| Compound | System | Theory | Remark | Result |
|---|---|---|---|---|
| 3C-carborundum | cobalt substituting for silicon (CoSi), 3C polytype, charge -1, spin 2, about D2d symmetry, nucleus: C with 4 Si at 1.87 to 1.89 Å, 4.77 Å from the atom with the most spin, mean of 8 alike | PBEsol on HSE06 geometries | not a gapped ground state in this method | isotropic ¹³C hyperfine coupling a 3.83 MHz; axial ¹³C hyperfine coupling b (A∥ = a + 2b) 0.62 MHz; net spin on the atom (in its Voronoi cell) 0.021 electrons |
| diamond (carbon) | magnesium substitutional paired with a boron substitutional (MgC–BC), charge 0, spin 1/2, about Cs symmetry, nucleus: C with 4 C at 1.53 to 1.55 Å, 2.33 Å from the atom with the most spin | hybrid DFT (HSE06) | - | isotropic ¹³C hyperfine coupling a 28.0 MHz; axial ¹³C hyperfine coupling b (A∥ = a + 2b) 5.07 MHz; net spin on the atom (in its Voronoi cell) 0.037 electrons; net s spin on the atom (in its PAW sphere) 0.005 electrons; net p spin on the atom (in its PAW sphere) 0.025 electrons |